DFT results

LDA run on N4NbTa2Ti (space group I-4m2) finished: DOS within ~0.2 eV of EF = 0.456 states/eV per atom
r²SCAN run on HfN4Nb2W (space group P-6m2) finished: second-order elastic constant C33 = 606.0 GPa, second-order elastic constant C44 = 155.3 GPa, ν (Hill average) = 0.264, longitudinal acoustic velocity (polycrystalline average) = 6.974 km s⁻¹, polycrystalline transverse sound velocity = 3.947 km s⁻¹, Debye temperature from elastic constants = 592.5 K